First-principles data

Compound & Space group & System & Method & Smallest-magnitude principal value of the ¹⁷O hyperfine tensor [MHz] & Intermediate-magnitude principal value of the ¹⁷O hyperfine tensor [MHz] & ¹⁷O A-tensor eigenvalue of largest magnitude [MHz] & Core spin-polarisation contribution to A_iso(¹⁷O) [MHz] \\
\hline
m-hafnium(IV) oxide & - & point defect Ti(i), charge +1, spin 1/2, about Ci symmetry, nucleus: O with 4 Hf at 2.15 to 2.29 Å, 3.13 Å from the atom with the most spin, mean of 2 alike & hybrid DFT (HSE06) & -8.29 & -8.44 & -18.0 & 2.25 \\
quartz (silicon(IV) oxide) & P3221 & F(O)–Ge(Si) center, charge 0, spin 1/2, about C1 symmetry, nucleus: O with 2 Si at 1.62 Å, 3.24 Å from the atom with the most spin & hybrid DFT (HSE06) & -8.46 & -8.50 & -14.4 & 1.23 \\
α-Al2O3 & R-3c & vacancy of Al, charge -1, spin 1, about C1 symmetry, nucleus: O with 3 Al at 1.76 to 1.86 Å, 2.82 Å from the atom with the most spin & hybrid DFT (HSE06) & 0.32 & 0.79 & -5.36 & 1.56 \\